We ran PBE+D3(BJ) on HfTiN₂Br₂ (P2₁/m) (remark: doubtful) and found that its mean electron effective mass is 0.47 electron masses.
When FeTeS (Pmn2₁) is calculated with DFT-r2SCAN (remark: doubtful), the mean electron effective mass is 0.49 electron masses.